First-principles data

compound & symmetry & method & electronic permittivity & experiment \\
\hline
2H-MoSe2 & P63/mmc & r²SCAN & 12.79 & electronic permittivity 17.1 (2H, in the basal plane, infrared reflectivity) \\